Calculated properties

Q: What does HSE06 give for Al₅Fe₂Ti(100) surface (#139) (5.9 Å thick film) (remark: doubtful: it includes the strain energy of another functional's geometry)?
A: The surface energy γ is 1.70 J m⁻².

Task: estimate the HSE06+D3(BJ) result for a freestanding sheet of In₂Bi₂Sb₂Te₉ (#8) (layer number N = 1).
Answer: calculated E_g^dir 0.670 eV